[r2SCAN with semicore states] amorphous In-Ga-Zn oxide (In:Ga:Zn = 1:3:2), O atom (bonded to 2 In and 1 Ga at 1.87 to 2.22 Å), defect-free, quenched sample 4 (remark: such values missed their lab check; a learned potential made the glass): ¹⁷O quadrupole coupling constant (C_Q) = 5.66 MHz
[r2SCAN-D4/SMD//B3LYP-D4] cleavage of the Ga–P bond by aqueous OH⁻ in the Ga(OH)2(H2O)-PH2 cluster model of GaP, 4 further explicit waters, etchant at 1 mol/L, an alternative to the lowest path found, hydrolysis (remark: this method missed its lab check; the metal has fewer neighbors than in many solids, so may react far more easily than its film; the metal may hold too few waters; ωB97M-V's barriers on metals are below measured ones): ΔG‡(25 °C, largest rise from reactants or any earlier minimum) = 90.9 kJ/mol